Computed values

NbMoN2 [P-3m1], -4.5% uniaxial strain along [0001], other dimensions held / r2SCAN meta-GGA / ⟨dNN⟩ 2.154 Å / min. Nb–1NN distance 2.175 Å / maximum first-shell Nb–neighbour separation r_max 2.175 Å